Calculated properties

crystal  space group  system  functional  remark  apparent Hall density at T = 295 K based on the magnitude of the average RH [×10²² cm⁻³]  Hall mobility per nm of mean free path at 295 K [cm² V⁻¹ s⁻¹]
LuNiSn4  Cmmm  at the r2SCAN equilibrium geometry, lattice constants ordered a < c < b  r²SCAN + spin-orbit coupling + Boltzmann transport with a constant mean free path  the same calculation in r2SCAN missed its lab check; so anisotropic that a polycrystal's value can lie far from the mean  2.48  1.19
Heusler Pd2ScAl  Fm-3m  r2SCAN structure  HSE06 + Boltzmann transport with a constant mean free path  the same calculation in r2SCAN missed its lab check; the lattice has imaginary phonons at 295 K in one or more functionals  5.18  1.27
HfCuGe2  P4/nmm  r2SCAN-relaxed structure  r²SCAN + spin-orbit coupling + Boltzmann transport with a constant mean free path  the same calculation in r2SCAN missed its lab check  1.49  2.97
η-MgZn2  P63/mmc  r2SCAN structure  PBEsol + Boltzmann transport with a constant mean free path  the same calculation in r2SCAN missed its lab check  2.55  1.70
δ-AuSn  P63/mmc  r2SCAN structure  r²SCAN + Boltzmann transport with a constant mean free path  this method missed its lab check  4.02  1.40
Zr3NiO  Cmcm  at the r2SCAN equilibrium geometry, lattice constants ordered a < c < b  HSE06 + Boltzmann transport with a constant mean free path  the same calculation in r2SCAN missed its lab check  6.41  0.534
Zr2Sb  I4/mmm  r2SCAN-relaxed structure  PBEsol + Boltzmann transport with a constant mean free path  the same calculation in r2SCAN missed its lab check; so anisotropic that a polycrystal's value can lie far from the mean  2.36  1.70
HfBeSi  P63/mmc  r2SCAN-relaxed structure  r²SCAN + spin-orbit coupling + Boltzmann transport with a constant mean free path  the same calculation in r2SCAN missed its lab check  0.270  3.72
Na2Au  I4/mcm  r2SCAN-relaxed structure  r²SCAN + spin-orbit coupling + Boltzmann transport with a constant mean free path  the same calculation in r2SCAN missed its lab check; so anisotropic that a polycrystal's value can lie far from the mean  4.03  0.972
LaAl2Ge2  P-3m1  r2SCAN-relaxed structure  HSE06 + Boltzmann transport with a constant mean free path  the same calculation in r2SCAN missed its lab check; so anisotropic that a polycrystal's value can lie far from the mean  1.12  3.00
B2 MgAg  -  r2SCAN-relaxed structure  LAK + Boltzmann transport with a constant mean free path  the same calculation in r2SCAN missed its lab check  10.8  0.627
rock-salt TiN  Fm-3m  r2SCAN-relaxed structure  HSE06 + Boltzmann transport with a constant mean free path  the same calculation in r2SCAN missed its lab check  7.15  1.46
Au2InGa2  P63/mmc  r2SCAN-relaxed structure  r²SCAN + Boltzmann transport with a constant mean free path  this method missed its lab check; the bands' parts of the mean Hall coefficient nearly cancel, so unequal scattering could change even its sign  11.5  0.442
Rh5B4  P63/mmc  r2SCAN-relaxed structure  r²SCAN + spin-orbit coupling + Boltzmann transport with a constant mean free path  the same calculation in r2SCAN missed its lab check  2.40  1.61
lacunar spinel GaNb4S8  -  r2SCAN-relaxed structure  HSE06 + Boltzmann transport with a constant mean free path  the same calculation in r2SCAN missed its lab check  0.663  2.18
Ag2ScAl  Fm-3m  r2SCAN-relaxed structure  LAK + Boltzmann transport with a constant mean free path  the same calculation in r2SCAN missed its lab check  2.33  1.76
HfBe5  P6/mmm  r2SCAN-relaxed structure  HSE06 + Boltzmann transport with a constant mean free path  the same calculation in r2SCAN missed its lab check  1.22  2.80
CaNiGe2  Cmcm  r2SCAN-optimized geometry with lattice parameters c < a < b  r²SCAN + spin-orbit coupling + Boltzmann transport with a constant mean free path  the same calculation in r2SCAN missed its lab check  4.88  0.936
CaCd2  P63/mmc  r2SCAN-relaxed structure  LAK + Boltzmann transport with a constant mean free path  the same calculation in r2SCAN missed its lab check  0.646  5.01
FeB-type HfSi  -  r2SCAN-optimized geometry with lattice parameters b < c < a  HSE06 + Boltzmann transport with a constant mean free path  the same calculation in r2SCAN missed its lab check  0.539  3.50
LuNi2Si2  I4/mmm  r2SCAN-relaxed structure  PBEsol + Boltzmann transport with a constant mean free path  the same calculation in r2SCAN missed its lab check  38.6  0.167
ZrPtAl  P-62c  r2SCAN-relaxed structure  r²SCAN + Boltzmann transport with a constant mean free path  this method missed its lab check; so anisotropic that a polycrystal's value can lie far from the mean  0.930  2.83
Nb3B4  Immm  r²SCAN geometry, a < b < c setting  PBEsol + Boltzmann transport with a constant mean free path  the same calculation in r2SCAN missed its lab check  4.74  1.27
Sc3Cu4Si4  Immm  r²SCAN geometry, a < b < c setting  r²SCAN + Boltzmann transport with a constant mean free path  this method missed its lab check; so anisotropic that a polycrystal's value can lie far from the mean  0.874  2.52